crystal  system  method  remark  height gain of the HfF5 after 158.9 fs [Å]  height gain of the HfF5 after 187.05 fs [Å]  height gain of the HfF5 after 214.05 fs [Å]
initially bare amorphous HfO2, with O replaced by 2 F at 5.0 per nm²  recoil ejection of HfF5 from the surface, 13.05 eV outward recoil normal to the surface applied to all of HfF5 including shared ligands, one trajectory, 1 Hf-F and 4 F-Hf bonds to the surface, Hf 1.87 Å below the highest atom, A = 1.19 nm², T = 0 K  r2SCAN molecular dynamics  a learned potential made the glass  3.53  4.05  4.53